Computed values

surface reaction cyclo[CH2CH2CH2CH2CH2CH2](ads) → cyclo[CH2CH2CH2CH2CH2CH](ads) + H(ads) on Ru(10-15)
functional: optB88-vdW//rev-vdW-DF2
remark: the same calculation in rev-vdW-DF2 missed its lab check
activation energy (Ea) relative to the adsorbed reactant state: 0.47 eV
transition-state energy referenced to the vapor-phase reactant: -0.42 eV